monoclinic ordered TiTe<sub>1.5</sub>S<sub>0.5</sub> (C2/m)
functional: r²SCAN+rVV10
E<sub>form</sub>: -0.99 eV per atom

orthorhombic gadolinium tungstate (Pbcn)
functional: r2SCAN
E<sub>form</sub>: -2.81 eV per atom
observed: Gd2W3O12 (C2/c): formation enthalpy -4607 kJ/mol (298 K)